Within PET-MAD, the (100) surface of Ti3V3Ge5 (space group C2/m) is found to have a non-dissociative H2O adsorption energy for structures optimised and evaluated with a machine-learning interatomic potential of -1.20 eV. The (111) surface of β-WB (space group Cmcm) was studied in PET-MAD, where its non-dissociative H2O adsorption energy for structures optimised and evaluated with a machine-learning interatomic potential equals -0.76 eV. Within PET-MAD, the (10-11) surface of V3Mo3Ge2 (space group #155) is found to have a non-dissociative H2O adsorption energy for structures optimised and evaluated with a machine-learning interatomic potential of -0.83 eV. Within PET-MAD, the (111) surface of L12 Cu3Au (space group #221) is found to have a non-dissociative H2O adsorption energy for structures optimised and evaluated with a machine-learning interatomic potential of -0.37 eV. Within PET-MAD, the (110) surface of trirutile iron(II) tantalate is found to have a non-dissociative H2O adsorption energy for structures optimised and evaluated with a machine-learning interatomic potential of -1.58 eV. The (001) surface of Ti2GaSb3 (space group #115) was studied in PET-MAD, where its non-dissociative H2O adsorption energy for structures optimised and evaluated with a machine-learning interatomic potential equals -0.45 eV. The (112) surface of YCu6Si2 (space group #123) was studied in PET-MAD, where its non-dissociative H2O adsorption energy for structures optimised and evaluated with a machine-learning interatomic potential equals -0.99 eV. The (011) surface of MnP-type palladium monogermanide (space group #62) was studied in PET-MAD, where its non-dissociative H2O adsorption energy for structures optimised and evaluated with a machine-learning interatomic potential equals -0.18 eV. The (11-20) surface of Sc3Cu2Ga (space group #164) was studied in PET-MAD, where its non-dissociative H2O adsorption energy for structures optimised and evaluated with a machine-learning interatomic potential equals -1.02 eV. The (211) surface of Zr4PtGa (space group #97) was studied in PET-MAD, where its non-dissociative H2O adsorption energy for structures optimised and evaluated with a machine-learning interatomic potential equals -1.23 eV. The (0001) surface of Nb2Cr2C3 (space group #166) was studied in PET-MAD, where its non-dissociative H2O adsorption energy for structures optimised and evaluated with a machine-learning interatomic potential equals -0.70 eV.